DFT results

r²SCAN predicts that Cr6FePt5 (Immm, no. 71) (on the lattice of Cr6FeCo5) (remark: doubtful: a control may not isolate what it is meant to, or may not be quite as described) has a magnetization M of 0.42 μB per atom.
vdW-DF2 gives MnFeIr2Co2In2 (P-4m2, no. 115) (P-4m2 order with 33% unlike pairs) a magnetization M of 1.17 μB per atom.
GGA-PBEsol gives Cs2FeBrF6 (I4/mmm, no. 139) (spins alternating (101) planes) a magnetization M of 0.00 μB per atom.
PBEsol+U predicts that UCu2P2O10 (C2/m, no. 12) has a magnetization M of 0.00 μB per atom.
GGA-PBEsol gives Ru5Al3 (Cmmm, no. 65) (remark: not the ground state) a magnetization M of 0.22 μB per atom.
DFT-LDA predicts that Mn6CoAl (P4/mmm) (remark: doubtful) has a magnetization M of 0.51 μB per atom.
r2SCAN+rVV10 predicts that Co5Si6 (Immm, no. 71) has a magnetization M of 0.29 μB per atom.
WC predicts that Co3Ga (Fm-3m, no. 225) has a magnetization M of 0.99 μB per atom.
AM05 predicts that Fe6AlSn (P4/mmm, no. 123) has a magnetization M of 1.51 μB per atom.
HISS gives Fe3GaC2 (P63/mmc, no. 194) a magnetization M of 1.12 μB per atom.
SCAN predicts that FeAlGe (I4mm, no. 107) has a magnetization M of 0.33 μB per atom.
GGA-PBEsol gives CrGeAl2 (I4/mmm, no. 139) (at 10 GPa) a magnetization M of 0.00 μB per atom.
PBEsol+SOC predicts that VRe2 (Fd-3m) (remark: doubtful) has a magnetization M of 0.25 μB per atom.
AK13 predicts that Ag2CoSnS4 (I-4, no. 82) (-1% biaxial strain in the (001) plane) has a magnetization M of 0.00 μB per atom.
DFT-LDA predicts that CoAgAl (P3m1, no. 156) has a magnetization M of 0.50 μB per atom.
GAM gives Mn3Co4Al (Cmmm) a magnetization M of 1.68 μB per atom.
r²SCAN gives Ni2Cu3Au3 (P2/m, no. 10) a magnetization M of 0.12 μB per atom.
v2-sregTM gives Fe2Pd6CuAg (Cm, no. 8) a magnetization M of 0.75 μB per atom.
GGA-PBEsol gives Fe7Pt (Cmmm, no. 65) (+2% biaxial strain in the (010) plane) a magnetization M of 2.11 μB per atom.
DFT-LDA gives Co4Ni3 (I4/mmm, no. 139) a magnetization M of 1.17 μB per atom.
HSE12s predicts that EuSrTi2O6 (I-42m, no. 121) (at 6 GPa) has a magnetization M of 0.70 μB per atom.
r²SCAN predicts that MnCo7 (P4/mmm) has a magnetization M of 1.51 μB per atom.
DFT-LDA predicts that FeCo2Ga3 (P4/mmm) has a magnetization M of 0.00 μB per atom.
TM gives IrNi6Cu5 (Immm) a magnetization M of 0.17 μB per atom.